Simulation summary

| Compound | System | Functional | Remark | Core-level Hf 4f7/2 binding-energy shift (relative to the substrate's own line) [eV] | Initial-state part of the Hf 4f7/2 shift (relative to the substrate's own line) [eV] | Final-state (screening) part of the Hf 4f7/2 shift (relative to the substrate's own line) [eV] |
|---|---|---|---|---|---|---|
| hydroxyl-covered monoclinic HfO<sub>2</sub>(-111) with OH densities of 2.3 nm⁻² (terminal) and 2.3 nm⁻² (bridging) | surface Hf atom (bonded to 6 O, and to O of the adsorbate; 1.9 Å below the adsorbate-free surface's top heavy atom; one of 2 alike) beside the adsorbed product of the step Mo(CO)6 → Mo(CO)5* + CO, coverage 0.76 per nm² | r2SCAN ΔSCF on r2SCAN+rVV10 geometries | its lab check passed, but had no case like this; the product may have lower forms; less sure for a transition metal in a compound | 0.17 | 0.16 | 0.01 |